Calculated properties

With DD-RSH-CAM, we obtain for barium terbium silver sulfide (BaTbAgS₃) (C2/m) (remark: 4f levels left out) an offset of the lowest direct gap above the band gap calculated with DD-RSH-CAM of 0.06 eV.